DFT results

Task: estimate the r2SCAN+rVV10 result for Li(NH3)BH4 (Pnma) (remark: has imaginary modes).
Answer: frequency of the most unstable phonon mode -99 cm⁻¹ and largest phonon frequency in the Brillouin zone 3552 cm⁻¹

Q: What does r2SCAN+rVV10 give for Sr8N4S (F-43m) (T = 300 K)?
A: The frequency at which the normalised accumulated lattice thermal conductivity for 100 nm crystallites reaches 50% is 43 cm⁻¹ and the frequency at which the normalised accumulated lattice thermal conductivity for 100 nm crystallites reaches 90% is 138 cm⁻¹.

Task: estimate the r2SCAN and r2SCAN+rVV10 result for ordered Mg0.5Cd0.5Te (Cm) (remark: signs depend on the cell's orientation).
Answer: linear electrooptic coefficient r11 (ionic term) 0.61 pm/V, linear electrooptic coefficient r42 (ionic term) -0.53 pm/V, linear electrooptic coefficient r23 (ionic term) -0.50 pm/V, linear electrooptic coefficient r31 (ionic term) -0.30 pm/V, linear electrooptic coefficient r53 (ionic term) -0.21 pm/V and linear electrooptic coefficient r21 (ionic term) -0.23 pm/V

Q: What does r2SCAN+rVV10 give for Cd2Sn2SbAs3 (C2) (T = 300 K)?
A: The frequency at which the normalised accumulated lattice thermal conductivity for 100 nm crystallites reaches 50% is 42 cm⁻¹ and the frequency at which the normalised accumulated lattice thermal conductivity for 100 nm crystallites reaches 90% is 104 cm⁻¹.